Calculated properties

r2SCAN+rVV10 gives polar orthorhombic (Pca21) ZrO2 with Gd on 6.25% of the cation sites and compensating vacancies on 1.56% of the O sites (uniform switching with polar-spacer interchange, (001) film, ε_biax = -1%, one quasirandom Zr30Gd2O63 cell) (remark: this method missed its lab check; real films switch at far lower fields) an intrinsic coercive field from the maximum slope of the switching path, forward of 5.6 MV/cm and an intrinsic E_c from the steepest slope of the path (backward) of 4.9 MV/cm.

r2SCAN+rVV10 predicts that Pca2_1 Hf0.5Zr0.5O2:Ca with 3.12% Ca on the cation sublattice and 1.56% compensating plus 1.56% uncompensated V_O on the O sublattice (unstressed, one Zr16Hf15CaO62 SQS, uniform polarization inversion, polar → tetragonal → reversed polar) (remark: this method missed its lab check; real films switch at far lower fields) has an intrinsic coercive field from the maximum slope of the switching path, forward of 8.9 MV/cm and an intrinsic E_c from the steepest slope of the path (backward) of 8.7 MV/cm.

GGA-PBEsol gives wz-AlN:Zn,Ta with 8.33% Zn and 4.17% Ta as percentages of all cation sites (fully relaxed, one Al42Zn4Ta2N48 SQS, uniform switching through the layered hexagonal (P6_3/mmc) structure) (remark: the same calculation in r2SCAN+rVV10 missed its lab check; real films switch at far lower fields) an intrinsic coercive field from the maximum slope of the switching path, forward of 23.5 MV/cm and an intrinsic E_c from the steepest slope of the path (backward) of 23.9 MV/cm.

r2SCAN+rVV10 gives wurtzite Al0.67Sc0.33N alloyed with B at 8.33% of the cation sites (fully relaxed, one Al28Sc16B4N48 SQS, uniform switching through the layered hexagonal (P6_3/mmc) structure) (remark: this method missed its lab check; real films switch at far lower fields) an intrinsic coercive field from the maximum slope of the switching path, forward of 16.7 MV/cm and an intrinsic E_c from the steepest slope of the path (backward) of 21.3 MV/cm.

r2SCAN+rVV10 gives polar orthorhombic (Pca21) HfO2 with Al on 6.25% of the cation sites and compensating vacancies on 1.56% of the O sites (uniform switching with polar-spacer interchange, (001) film, ε_biax = -3%, one quasirandom Hf30Al2O63 cell) (remark: this method missed its lab check; real films switch at far lower fields) an intrinsic coercive field from the maximum slope of the switching path, forward of 13.2 MV/cm and an intrinsic E_c from the steepest slope of the path (backward) of 10.7 MV/cm.

GGA-PBEsol predicts that wurtzite Al0.67Sc0.33N co-doped with Ca on 8.33% of cation sites and O on 8.33% of anion sites (fully relaxed, one Al28Sc16Ca4N44O4 SQS, uniform switching through the layered hexagonal (P6_3/mmc) structure) (remark: the same calculation in r2SCAN+rVV10 missed its lab check; real films switch at far lower fields) has an intrinsic coercive field from the maximum slope of the switching path, forward of 10.0 MV/cm and an intrinsic E_c from the steepest slope of the path (backward) of 9.2 MV/cm.

r2SCAN+rVV10 predicts that wz-GaN:Ca,Ti with 4.17% Ca and 4.17% Ti as percentages of all cation sites (fully relaxed, one Ga44Ca2Ti2N48 SQS, uniform switching through the layered hexagonal (P6_3/mmc) structure) (remark: this method missed its lab check; real films switch at far lower fields) has an intrinsic coercive field from the maximum slope of the switching path, forward of 37.5 MV/cm and an intrinsic E_c from the steepest slope of the path (backward) of 37.1 MV/cm.

r²SCAN predicts that Pca2₁ ZrO2 with 6.25% Si on the cation sites (uniform switching with polar-spacer interchange, (001) film, ε_biax = -3%, one quasirandom Zr30Si2O64 cell) (remark: the same calculation in r2SCAN+rVV10 missed its lab check; real films switch at far lower fields) has an intrinsic coercive field from the maximum slope of the switching path, forward of 14.2 MV/cm and an intrinsic E_c from the steepest slope of the path (backward) of 14.1 MV/cm.